DFT results

When Ca3IrO6 in R-3 is calculated with r2SCAN, the volumetric mass density is 4.91 g cm⁻³, the signed distance to the hull of all other phases (positive above) is -48 meV/atom and the cohesive energy Ec is 5.41 eV/atom.

When Re2Ru3Os2Ir5 in Amm2 is calculated with r2SCAN, the volumetric mass density is 19.91 g cm⁻³, the signed distance to the hull of all other phases (positive above) is 2 meV/atom, the cohesive energy Ec is 7.30 eV/atom and the D(EF) is 0.64 per eV per atom.

When Mg4BeSi5F30 in P-1 is calculated with r2SCAN, the volumetric mass density is 3.16 g cm⁻³ and the cohesive energy Ec is 5.05 eV/atom.

When V2Mo in I4/mmm is calculated with r2SCAN, the volumetric mass density is 7.85 g cm⁻³, the cohesive energy Ec is 5.08 eV/atom and the D(EF) is 1.211 per eV per atom.

We ran r2SCAN+U on NiScRhO5 in Cc and found that its volumetric mass density is 5.44 g cm⁻³ and its signed distance to the hull of all other phases (positive above) is 100 meV/atom.

We ran r2SCAN on Ca3MoO5 in C2/m and found that its volumetric mass density is 4.10 g cm⁻³, its signed distance to the hull of all other phases (positive above) is 53 meV/atom and its cohesive energy Ec is 5.75 eV/atom.

We ran r2SCAN on Zr2TiO6 in P2_1/c and found that its volumetric mass density is 5.25 g cm⁻³, its signed distance to the hull of all other phases (positive above) is 23 meV/atom and its cohesive energy Ec is 7.26 eV/atom.

When NaTaWN4 in Pm is calculated with r2SCAN, the volumetric mass density is 7.89 g cm⁻³, the signed distance to the hull of all other phases (positive above) is 33 meV/atom and the cohesive energy Ec is 5.97 eV/atom.

When ScSb3Te6 in R-3m is calculated with r2SCAN+rVV10, the volumetric mass density is 6.03 g cm⁻³, the signed distance to the hull of all other phases (positive above) is 8 meV/atom and the cohesive energy Ec is 3.21 eV/atom.

When AgNbO4 in P1 is calculated with r2SCAN, the volumetric mass density is 5.72 g cm⁻³, the signed distance to the hull of all other phases (positive above) is 90 meV/atom, the cohesive energy Ec is 5.10 eV/atom and the D(EF) is 0.09 per eV per atom.

We ran r2SCAN+rVV10 on NaHgIn3Sb4 in P-43m and found that its volumetric mass density is 6.02 g cm⁻³, its signed distance to the hull of all other phases (positive above) is 67 meV/atom, its cohesive energy Ec is 2.50 eV/atom and its D(EF) is 0.00 per eV per atom.

We ran r2SCAN on ZrFe5Ge in P6_3/mmc and found that its volumetric mass density is 7.63 g cm⁻³, its signed distance to the hull of all other phases (positive above) is 338 meV/atom, its cohesive energy Ec is 4.63 eV/atom and its D(EF) is 0.62 per eV per atom.

When Sc3TiMnP5 in Pm is calculated with r2SCAN+rVV10, the volumetric mass density is 3.74 g cm⁻³, the signed distance to the hull of all other phases (positive above) is 60 meV/atom, the cohesive energy Ec is 5.23 eV/atom and the D(EF) is 0.27 per eV per atom.

We ran r2SCAN+U on SrCuCrF6 in P2_1 and found that its volumetric mass density is 4.48 g cm⁻³ and its signed distance to the hull of all other phases (positive above) is 63 meV/atom.

We ran r2SCAN on MnGe in P6/mmm and found that its volumetric mass density is 6.96 g cm⁻³, its signed distance to the hull of all other phases (positive above) is 56 meV/atom, its cohesive energy Ec is 3.65 eV/atom and its D(EF) is 0.30 per eV per atom.

We ran r2SCAN on La3CuO5 in P-1 and found that its volumetric mass density is 6.12 g cm⁻³, its signed distance to the hull of all other phases (positive above) is 36 meV/atom and its cohesive energy Ec is 6.45 eV/atom.

When MnAs in R-3m is calculated with r2SCAN, the volumetric mass density is 6.09 g cm⁻³, the signed distance to the hull of all other phases (positive above) is 20 meV/atom, the cohesive energy Ec is 3.48 eV/atom and the D(EF) is 0.37 per eV per atom. Measurements on MnAs (P63/mmc) find a density of 6.17 g/cm³ (powder, 293 K).

When YScO2 in R-3m is calculated with r2SCAN, the volumetric mass density is 4.43 g cm⁻³, the signed distance to the hull of all other phases (positive above) is 192 meV/atom, the cohesive energy Ec is 6.49 eV/atom and the D(EF) is 0.17 per eV per atom.

We ran r2SCAN+U on Ca4V3O7 in Immm and found that its volumetric mass density is 3.99 g cm⁻³ and its signed distance to the hull of all other phases (positive above) is 151 meV/atom.

We ran r2SCAN on Mn6O6TeF6 in R-3 and found that its volumetric mass density is 4.96 g cm⁻³, its signed distance to the hull of all other phases (positive above) is 86 meV/atom and its cohesive energy Ec is 4.55 eV/atom.

When Mg2Sc2Ti5V6N15 in C2/m is calculated with r2SCAN, the volumetric mass density is 5.18 g cm⁻³, the cohesive energy Ec is 6.10 eV/atom and the D(EF) is 0.186 per eV per atom.

We ran r2SCAN+rVV10 on CuZnSiPSe2 in I-42d and found that its volumetric mass density is 4.75 g cm⁻³, its signed distance to the hull of all other phases (positive above) is 49 meV/atom and its cohesive energy Ec is 3.70 eV/atom.

When SrHf2CoP4 in P6_3mc is calculated with r2SCAN, the volumetric mass density is 6.76 g cm⁻³, the signed distance to the hull of all other phases (positive above) is 95 meV/atom, the cohesive energy Ec is 5.20 eV/atom and the D(EF) is 0.33 per eV per atom.

We ran r2SCAN+rVV10 on In8SbAs7 in F-43m and found that its volumetric mass density is 5.62 g cm⁻³, its signed distance to the hull of all other phases (positive above) is 12 meV/atom, its cohesive energy Ec is 3.17 eV/atom and its D(EF) is 0.00 per eV per atom.

We ran r2SCAN on zircon (ZrSiO4) and found that its volumetric mass density is 4.63 g cm⁻³, its signed distance to the hull of all other phases (positive above) is -40 meV/atom and its cohesive energy Ec is 7.04 eV/atom. When it is measured, the density is 4.56 g/cm³ (tetragonal, 293 K).

We ran r2SCAN on Sr7Ga4TiTa4O24 in R3 and found that its volumetric mass density is 6.90 g cm⁻³, its signed distance to the hull of all other phases (positive above) is 45 meV/atom and its cohesive energy Ec is 6.19 eV/atom.

We ran r2SCAN on Nb7Ge3 in P63/mmc and found that its volumetric mass density is 8.18 g cm⁻³, its signed distance to the hull of all other phases (positive above) is 249 meV/atom, its cohesive energy Ec is 5.88 eV/atom and its D(EF) is 0.95 per eV per atom.

When ScOs2As in Fm-3m is calculated with r2SCAN+rVV10, the volumetric mass density is 14.08 g cm⁻³, the signed distance to the hull of all other phases (positive above) is 711 meV/atom, the cohesive energy Ec is 6.21 eV/atom and the D(EF) is 0.11 per eV per atom.

We ran r2SCAN+rVV10 on Ir2OS3 in P1 and found that its volumetric mass density is 9.21 g cm⁻³, its signed distance to the hull of all other phases (positive above) is 67 meV/atom and its cohesive energy Ec is 5.14 eV/atom.

We ran r2SCAN+rVV10 on GeBN2Cl in P1 and found that its volumetric mass density is 2.84 g cm⁻³, its signed distance to the hull of all other phases (positive above) is 41 meV/atom and its cohesive energy Ec is 5.15 eV/atom.

We ran r2SCAN+U on CoSc2ZrO6 in I4/mmm and found that its volumetric mass density is 3.58 g cm⁻³ and its signed distance to the hull of all other phases (positive above) is 341 meV/atom.

When Hf2B in P63/mmc is calculated with r2SCAN, the volumetric mass density is 12.57 g cm⁻³, the signed distance to the hull of all other phases (positive above) is 21 meV/atom, the cohesive energy Ec is 6.82 eV/atom and the D(EF) is 0.44 per eV per atom.